Simulation summary

Crystal	Case	Functional	Remark	Result
pristine (001) facet of m-HfO$_{2}$	surface Hf atom (bonded to 6 O; 0.9 Å below the adsorbate-free surface's top heavy atom) beside reacted acetylacetone (enol) (split into C5H7O2 (on Hf) and H (on O)), coverage 0.95 per nm²	r2SCAN ΔSCF on r2SCAN+rVV10 geometries	its lab check passed, but had no case like this; the surface is metastable, as it has a lower form; its calibration, in a metal, may not carry over; other products may be lower; less sure for a transition metal in a compound	Hf 4f7/2 binding energy (referenced to the vacuum level of the adsorbate-free surface, calibrated to one measured line) 22.02 eV
SiO$_{2}$(101) (α-cristobalite, single SiOH: 4.9 nm⁻²)	Hf atom (in Cl3HHfInO2; bonded to O and 3 Cl, and to O of the surface) of the adsorbed product of the step In-O-H* + HfCl4 → In-O-HfCl3* + HCl (earlier: InMe3 binds at O-H and loses Me as CH4, then H2O replaces the grafted group's Me with OH, releasing CH4 (twice)), coverage 0.61 per nm²	r2SCAN ΔSCF on r2SCAN+rVV10 geometries	its lab check passed, but had no case like this; its calibration, in a metal, may not carry over; the product may have lower forms; less sure for a transition metal in a compound	Hf 4f7/2 binding energy (referenced to the vacuum level of the adsorbate-free surface, calibrated to one measured line) 22.81 eV
Si(100)-(2×1), with one NH2 and one H on each dimer, and every NH2 on the same side of the row	Hf atom (in C9H24HfN3; bonded to 3 N, and to 2 N of the surface) of the adsorbed product of the step N-H* + Hf(NEtMe)4 → N-Hf(NEtMe)3* + HNEtMe, coverage 0.85 per nm²	PBEsol ΔSCF on r2SCAN+rVV10 geometries	its lab check passed, but had no case like this; its calibration, in a metal, may not carry over; the product may have lower forms; less sure, as electrons probably drifted into a level that the hole pulls down; less sure for a transition metal in a compound	Hf 4f7/2 binding energy (referenced to the vacuum level of the adsorbate-free surface, calibrated to one measured line) 18.98 eV
bare W(110)	Hf atom (bonded to 4 O, and to W of the surface) of intact adsorbed Hf(OMe)4, coverage 0.88 per nm²	r2SCAN ΔSCF on r2SCAN+rVV10 geometries	its lab check passed, but had no case like this; its calibration, in a metal, may not carry over; less sure for a transition metal in a compound	Hf 4f7/2 core-level binding energy relative to E$_{F}$ (calibrated against one experimental peak) 15.03 eV
Ir(111) (clean surface)	Hf atom (in Cl3Hf; bonded to 3 Cl, and to 3 Ir of the surface) of the adsorbed product of the step HfCl4 → HfCl3* + Cl*, coverage 0.98 per nm²	RPBE ΔSCF on r2SCAN+rVV10 geometries	its lab check passed, but had no case like this; its calibration, in a metal, may not carry over; the product may have lower forms; less sure for a transition metal in a compound	Hf 4f7/2 core-level binding energy relative to E$_{F}$ (calibrated against one experimental peak) 15.49 eV
β-Si$_{3}$N$_{4}$(0001) (6.0 NH$_{2}$/nm², 6.0 NH/nm²)	Hf atom (in C6H16HfN2; bonded to 2 N, and to 3 N of the surface) of the adsorbed product of the step N-H* + N-Hf(NEtMe)3* → (N)2Hf(NEtMe)2* + HNEtMe (earlier: Hf(NEtMe)4 binds at N-H and loses NEtMe as HNEtMe), coverage 0.67 per nm²	HSE06 ΔSCF on r2SCAN+rVV10 geometries	its lab check passed, but had no case like this; its calibration, in a metal, may not carry over; the product may have lower forms; less sure for a transition metal in a compound	Hf 4f7/2 binding energy (referenced to the vacuum level of the adsorbate-free surface, calibrated to one measured line) 19.19 eV
bare rutile TiO2(110)	Hf atom (in C6H18HfN3; bonded to 3 N, and to 3 O of the surface) of the adsorbed product of the step Hf(NMe2)4 → Hf(NMe2)3* + NMe2*, coverage 0.87 per nm²	HSE06 ΔSCF on r2SCAN+rVV10 geometries	its lab check passed, but had no case like this; its calibration, in a metal, may not carry over; the product may have lower forms; less sure for a transition metal in a compound	Hf 4f7/2 binding energy (referenced to the vacuum level of the adsorbate-free surface, calibrated to one measured line) 21.66 eV
AlN(0001) slab with a mixed top termination of 75% Al–OH and 25% Al–H$_{2}$O	Hf atom (bonded to 4 Cl, and to 3 O of the surface) of intact adsorbed HfCl4, coverage 1.00 per nm²	PBEsol ΔSCF on r2SCAN+rVV10 geometries	its lab check passed, but had no case like this; the slab has an unscreened polarization field; the surface is metastable, as it has a lower form; the slab's own field lowers the top's lines by roughly 0.55 eV against the substrate's; its calibration, in a metal, may not carry over; at best metastable, as a reacted form is lower; a bond of the surface opens; less sure for a transition metal in a compound	Hf 4f7/2 binding energy (referenced to the vacuum level of the adsorbate-free surface, calibrated to one measured line) 21.43 eV
bare Cu(111)	Hf atom (bonded to 4 I, and to 4 Cu of the surface) of intact adsorbed HfI4, coverage 1.14 per nm²	RPBE ΔSCF on r2SCAN+rVV10 geometries	its lab check passed, but had no case like this; its calibration, in a metal, may not carry over; less sure for a transition metal in a compound	Hf 4f7/2 core-level binding energy relative to E$_{F}$ (calibrated against one experimental peak) 15.68 eV
bare Cu2O(111)	Hf atom (in Cl3Hf; bonded to 3 Cl, and to 2 O of the surface) of the adsorbed product of the step HfCl4 → HfCl3* + Cl*, coverage 0.81 per nm²	PBEsol ΔSCF on r2SCAN+rVV10 geometries	its lab check passed, but had no case like this; another termination may be more stable; the surface is metastable, as it has a lower form; its calibration, in a metal, may not carry over; the product may have lower forms; less sure, as electrons probably drifted into a level that the hole pulls down; less sure for a transition metal in a compound	Hf 4f7/2 binding energy (referenced to the vacuum level of the adsorbate-free surface, calibrated to one measured line) 21.19 eV
bare monoclinic ZrO2(-111)	Hf atom (in Cl3Hf; bonded to 3 Cl, and to 2 O of the surface) of the adsorbed product of the step HfCl4 → HfCl3* + Cl*, coverage 0.75 per nm²	r2SCAN ΔSCF on r2SCAN+rVV10 geometries	its lab check passed, but had no case like this; its calibration, in a metal, may not carry over; the product may have lower forms; less sure for a transition metal in a compound	Hf 4f7/2 binding energy (referenced to the vacuum level of the adsorbate-free surface, calibrated to one measured line) 22.11 eV